Simulation summary

Crystal & Symmetry & Functional & Energy separation between the two highest valence bands [eV] \\
\hline
monoclinic HgPbTl2Cl4 & #12 & r2SCAN+rVV10 & 1.30 \\